DFT results

hexagonal NbWCo6 in #187 was studied in DFT (r2SCAN), where its density of electronic states g(E) within roughly 0.2 eV on either side of the Fermi level equals 0.891 states/eV per atom, its G_VRH equals 144.9 GPa, its Young's modulus (Voigt–Reuss–Hill average) equals 371.8 GPa, its C11 equals 487.4 GPa, its C12 equals 194.8 GPa and its C13 equals 166.9 GPa. Within PBE+rVV10L, cubic ScPt in #221 (cell parameters taken from ScRu) is found to have a density of electronic states g(E) within roughly 0.2 eV on either side of the Fermi level of 0.599 states/eV per atom, a mean magnitude of the group velocity on the Fermi surface of 7.419 10⁵ m/s, a polarization-averaged intraband plasma energy of 7.619 eV and a ρ0λ averaged over transport directions of 6.728 10⁻¹⁶ Ω m².